Simulation summary

We ran r2SCAN on As4Se3O4 (Amm2) (remark: doubtful) and found that its enthalpy of formation is -0.39 eV per atom.
When a 2D sheet of Ni5AsTe2 (I4/mmm) (1 layer) is calculated with HSE06+D3(BJ) (remark: doubtful: it includes the strain energy of another functional's geometry), the enthalpy of formation is -0.15 eV per atom.
When Zr2Zn2GaAl (P-6m2) is calculated with r²SCAN-L (remark: doubtful: it includes the strain energy of another functional's geometry), the enthalpy of formation is -0.48 eV per atom.
When Hf2RuSi2 (C2/m) is calculated with PBEsol, the enthalpy of formation is -0.91 eV per atom.
We ran PBEsol on AgTlO2 (R-3m) and found that its enthalpy of formation is -0.48 eV per atom.
We ran PET-OMat-S (machine-learned potential) on Ni4InSn6 (I-42m) and found that its enthalpy of formation is -0.12 eV per atom.
When Sc2Pd2Pb (P4/mbm) is calculated with MS0, the enthalpy of formation is -0.89 eV per atom.
When TiNiP (Pnma) is calculated with r2SCAN, the enthalpy of formation is -1.14 eV per atom.
We ran PBEsol on Ca2Mg10Al3Ga (C2) and found that its enthalpy of formation is -0.07 eV per atom.
We ran PBEsol on Ni5Al3 (Cmmm) and found that its enthalpy of formation is -0.58 eV per atom.
When ScTi7Mo2Al6 (C2) is calculated with HSE06, the enthalpy of formation is -0.40 eV per atom.
When Hf4SnS3Se7 (P3m1) is calculated with PET-OMat-S+D3(BJ) (machine-learned potential), the enthalpy of formation is -1.23 eV per atom.